| Formula | Space group | Case | Theory | Remark | Overall reaction energy per removed atom [eV] |
|---|---|---|---|---|---|
| unfunctionalized hexagonal La₂O₃(0001) | - | reaction La* + 3 Hacac(g) → La vacancy holding 3 H + La(acac)3(g) at a top La atom (originally bonded to 6 O), 1.20 nm² cell | r2SCAN+rVV10 | this method missed its lab check on which materials etch | -1.80 |
| HfF₄(100) surface | - | reaction Hf* + 4 F* + H2(g) → Hf vacancy + HfHF3(g) + HF(g) at a top Hf atom (originally bonded to 6 F), 1.52 nm² cell | ωB97M-V//r2SCAN+rVV10 | r2SCAN+rVV10 missed its lab check on which materials etch | 5.69 |
| fluorinated α-Al2O3(0001), with 15.3 F per nm² | - | reaction Al* + 3 F* + pyridine(g) → Al vacancy + AlF3(py)(g) (py = pyridine) at a top Al atom (originally bonded to 3 O and 3 F), 1.37 nm² cell | rev-vdW-DF2//r2SCAN+rVV10 | not checked against measurements | 2.17 |
| ZnF₂(110) surface | - | reaction Zn* + 2 F* + HNMe2(g) → Zn vacancy + ZnF(NMe2)(g) + HF(g) at a top Zn atom (originally bonded to 5 F), 1.65 nm² cell | HSE06-D3(BJ)//r2SCAN+rVV10 | r2SCAN+rVV10 missed its lab check on which materials etch | 4.14 |
| LaF₃(0001) surface | - | reaction La* + 3 F* + HNMe2(g) → La vacancy + LaF2(NMe2)(g) + HF(g) at a top La atom (originally bonded to 9 F), 1.33 nm² cell | HSE06-D3(BJ)//r2SCAN+rVV10 | r2SCAN+rVV10 missed its lab check on which materials etch | 7.30 |
| adatom on Ir(111) | - | reaction Ir* + HCOOH(g) → Ir(HCOO)(g) + 0.5 H2(g) at the added Ir atom (originally bonded to 3 Ir), 1.59 nm² cell | rev-vdW-DF2//r2SCAN+rVV10 | not checked against measurements; another spin state is close in energy; its electronic state is in doubt | 4.86 |
| β-ZrF₄(100) plus one ZrF₄ formula unit | - | reaction Zr* + 4 F* + 2 Ga(NMe2)3(g) → ZrF2(NMe2)2(g) + 2 GaF(NMe2)2(g) at the added Zr atom (originally bonded to 6 F), 1.54 nm² cell | HSE06-D3(BJ)//r2SCAN+rVV10 | r2SCAN+rVV10 missed its lab check on which materials etch | 2.45 |
| bulk TiO2 | P42/mnm | etch reaction TiO2(s) + 4 CH3COOH(g) → Ti(CH3COO)4(g) + 2 H2O(g) | r2SCAN+rVV10 | - | 0.33 |
| chlorinated (-111) facet of m-HfO₂ carrying 9.2 Cl per square nanometre | - | reaction Hf* + 4 Cl* + TMEDA(g) → Hf vacancy + HfCl4(TMEDA)(g) (TMEDA = tetramethylethylenediamine) at a top Hf atom (originally bonded to 4 O and 3 Cl), 1.31 nm² cell | ωB97M-V//r2SCAN+rVV10 | not checked against measurements; includes the strain of a crowded layer; may include a rearrangement of the surface | -0.26 |
| HfF₄(100) surface | - | reaction Hf* + 4 F* + 2 Hhfac(g) → Hf vacancy + HfF2(hfac)2(g) + 2 HF(g) at a top Hf atom (originally bonded to 6 F), 1.52 nm² cell | rev-vdW-DF2//r2SCAN+rVV10 | r2SCAN+rVV10 missed its lab check on which materials etch | 2.40 |
| bulk AlF3 | R-3c | etch reaction AlF3(s) + 2 CH3CN(g) → AlF3(CH3CN)2(g) | HSE06-D3(BJ)//r2SCAN+rVV10 | only r2SCAN+rVV10 has a lab check's verdict | 1.30 |
| bare bixbyite In2O3(111) | - | reaction In* + 3 H(Me2amd)(g) → In vacancy holding 3 H + In(Me2amd)3(g) (Me2amd = N,N'-dimethylacetamidinate) at a top In atom (originally bonded to 5 O), 1.78 nm² cell | RPBE//r2SCAN+rVV10 | r2SCAN+rVV10 missed its lab check on which materials etch | 0.35 |
| NiCl2(10-14) | - | reaction Ni* + 2 Cl* + CO(g) → Ni vacancy + NiCl2(CO)(g) at a top Ni atom (originally bonded to 5 Cl), 1.44 nm² cell | RPBE//r2SCAN+rVV10 | not checked against measurements; another spin state is close in energy | 0.74 |
| bulk solid CuCl₂ | C2/m | etch reaction CuCl2(s) + 2 Hhfac(g) → Cu(hfac)2(g) + 2 HCl(g) | HSE06-D3(BJ)//r2SCAN+rVV10 | only r2SCAN+rVV10 has a lab check's verdict | 1.53 |
| bulk solid InF₃ | R-3c | etch reaction InF3(s) + 3 H(Me2amd)(g) → In(Me2amd)3(g) + 3 HF(g) (Me2amd = N,N'-dimethylacetamidinate) | ωB97M-V//r2SCAN+rVV10 | only r2SCAN+rVV10 has a lab check's verdict | 2.91 |
| CdF₂(111) surface | - | reaction Cd* + 2 F* + Hhfac(g) → Cd vacancy + CdF(hfac)(g) + HF(g) at a top Cd atom (originally bonded to 7 F), 1.50 nm² cell | ωB97M-V//r2SCAN+rVV10 | r2SCAN+rVV10 missed its lab check on which materials etch | 4.22 |